{"compound": "rhombohedral ordered GeSe0.75S0.25", "space_group": "R3m, no. 160", "method": "r²SCAN", "ΔHf [eV/atom]": -0.17}
{"compound": "monoclinic Zr4O5N2", "space_group": "C2/c, no. 15", "method": "r²SCAN", "ΔHf [eV/atom]": -3.07}
{"compound": "monoclinic AgCu3P8", "space_group": "P21, no. 4", "method": "GGA-PBEsol", "ΔHf [eV/atom]": -0.12}
{"compound": "monoclinic KCsSb2S4", "space_group": "C2, no. 5", "method": "r²SCAN+rVV10", "ΔHf [eV/atom]": -0.84}
{"compound": "LaAlTeO6", "space_group": "P312", "method": "HSE", "ΔHf [eV/atom]": -2.45}
{"compound": "monoclinic NbGaCd2O6", "space_group": "P21/c, no. 14", "method": "r²SCANh", "ΔHf [eV/atom]": -2.07}
{"compound": "trigonal SnPt2O6", "space_group": "P-31m, no. 162", "method": "r²SCAN", "ΔHf [eV/atom]": -0.96}
{"compound": "orthorhombic Ir2Os4Hf3Sc3", "space_group": "Pmm2, no. 25", "method": "r²SCAN", "ΔHf [eV/atom]": -0.85}
{"compound": "Pt3AuO6", "space_group": "Cmmm", "method": "r²SCAN", "ΔHf [eV/atom]": -0.46}
{"compound": "AlN", "space_group": "Pbam", "lab value": "AlN (P63mc): formation enthalpy -318 kJ/mol (298.15 K)", "method": "r²SCAN", "ΔHf [eV/atom]": -1.62}
{"compound": "orthorhombic HfAl2O5", "space_group": "Cmcm, no. 63", "method": "r²SCAN", "ΔHf [eV/atom]": -3.42}
{"compound": "InAl3N4", "space_group": "P63mc", "method": "HSE", "ΔHf [eV/atom]": -1.08}
{"compound": "Li2AuPO4", "space_group": "Pmn21", "method": "HSE", "ΔHf [eV/atom]": -1.87}
{"compound": "tetragonal AlInAu2Te4", "space_group": "I-4, no. 82", "method": "r²SCAN+rVV10", "ΔHf [eV/atom]": -0.27}
{"compound": "ZnCl2", "space_group": "P-3m1", "lab value": "ZnCl2 (ZnCl2 type): formation enthalpy -415 kJ/mol", "method": "HSE06+D3", "ΔHf [eV/atom]": -1.33}
{"compound": "rhombohedral Sc4Ca3O8", "space_group": "R-3m, no. 166", "method": "HSE", "ΔHf [eV/atom]": -3.16}